wurtzite GaN, C_{Ga}–Ge_{Ga} complex / HSE / spin magnetic moment in the +2 charge state: 0 μ_B / spin magnetic moment in the +1 charge state: 1 μ_B
Sr2FeUO6 in P21/c, (0 1 0) surface, O-terminated, with O beneath / r2SCAN+U / local magnetic moment of the topmost Fe atoms: 3.20 μ_B
double perovskite Ba2MgWO6 in Fm-3m, Ba vacancy / r2SCAN with HSE06 band edges (remark: further charges may be stable) / ε(-/2+) − Ev: 0.71 eV / Ec − ε(-/2+): 3.60 eV / ε(2-/-) − Ev: 1.07 eV / Ec − ε(2-/-): 3.25 eV
mullite-type YMn2O5 / r2SCAN+U / net magnetization: 0.00 μB per atom